First-principles data

## orthorhombic Hg2 In1 K1 Se4 (space group I222, #23)
PET-MAD-S 1.6+D3(BJ) (machine-learned potential) results
lowest optical phonon at the zone centre (negative if imaginary): 26.21 cm⁻¹

## monoclinic Hg3 S2 Se1 (space group C2/c, #15)
DFT-PBEsol results
shear modulus (Hill average): 11.68 GPa
Young's modulus (Hill average): 29.51 GPa
Poisson's ratio (Hill average): 0.263
longitudinal speed of sound in a polycrystal: 2.087 km/s
transverse speed of sound in a polycrystal: 1.183 km/s

## rhombohedral Al1 Ga2 In1 O6 (space group R-3, #148)
hybrid DFT (HSE06) results
volume: 10 Å³ per atom

## rhombohedral Mo1 Te6 Ti1 Zr1 (space group R3, #146)
r2SCAN+rVV10 results
net moment: 0.2 μB per atom

## trigonal La2 Lu1 O3 (space group P-3m1, #164)
HSEsol+SOC results
calculated band gap: 0.0 eV

## tetragonal Au2 Ba1 O2 (space group I4_1/amd, #141)
hybrid DFT (HSE06) results
calculated band gap: 2.5 eV

## ThNBr (space group P4/nmm), -1% biaxial strain in the (001) plane
hybrid DFT (HSE06) results
remark: doubtful: it relaxed to a cell whose proportions differ from the given one's by over 8%
lowest optical phonon at the zone centre (negative if imaginary): 65.60 cm⁻¹

## rhombohedral Ca2 Pt1 Se1 (space group R-3m, #166)
DFT-PBEsol results
remark: doubtful
static permittivity: 18

## tetragonal Ag1 Al5 Ti1 (space group P4/mmm, #123)
SevenNet-0 (machine-learned potential) results
remark: without LO-TO splitting
top optical phonon: 294 cm⁻¹

## delafossite CuAlO2 (space group R-3m, #166)
DFT (LDA) results
calculated band gap: 2.0 eV

## trigonal Ga1 In2 Se1 Te2 (space group P-3m1, #164), biaxially strained by +1.5% in the (11-20) plane
hybrid DFT (HSE06) results
energy relative to the unstrained cell: 2.566 meV/atom
mean in-plane stress, positive in tension: 1.084 GPa

## trigonal ordered Mg0.5Hg0.5S (space group P3m1, #156)
PET-OMAD-S (machine-learned potential) results
energy of formation: -0.8 eV per atom

## rhombohedral Br1 Sb1 Sr2 (space group R-3m, #166)
DFT (r2SCAN) results
remark: doubtful
mean electron mass: 0.30 electron masses

## cubic P4 Sc1 Y3 (space group Pm-3m, #221)
vdW-DF3-opt1 results
bulk modulus: 93 GPa

## wurtzite GaAs (space group P6_3mc, #186), +3% biaxial (11-20) strain at constant perpendicular cell length
DFT (LDA) results
lowest optical phonon at the zone centre (negative if imaginary): 59.87 cm⁻¹

## orthorhombic B4 Mo2 Ti1 (space group Immm, #71)
LAK results
volume: 10 Å³ per atom

## orthorhombic B1 In2 Ir2 (space group Immm, #71), at a pressure of 1.5 GPa
hybrid DFT (HSE06) results
lowest optical phonon at the zone centre (negative if imaginary): 82.91 cm⁻¹

## anti-NiAs-type NbN, uniaxial [1-100] strain of -1.5%
hybrid DFT (HSE06) results
density of states within about 0.2 eV of the Fermi level: 0.123 states/eV per atom
energy relative to the unstrained cell: 4.078 meV/atom
uniaxial stress, positive in tension: -8.584 GPa

## Ag2Zn2AlGaSe6 (space group P1)
BEEF-vdW results
calculated band gap: 0.2 eV

## monoclinic Cu3 Li1 O2 (space group P2, #3)
DFT-PBEsol results
volume: 12 Å³ per atom

## CuNi2AuN (space group P4/mmm)
PET-OMat-S (machine-learned potential) results
energy of formation: 0.0 eV per atom

## Gd3YIr6Ga2 (space group R3m)
hybrid DFT (HSE06) results
energy of formation: -0.9 eV per atom

## monoclinic Ag1 Ga2 Rh3 (space group P2/m, #10)
hybrid DFT (HSE06) results
calculated band gap: 0.0 eV

## Li2BaSbP (space group I4mm)
DFT-PBEsol results
lowest optical phonon at the zone centre (negative if imaginary): 67.02 cm⁻¹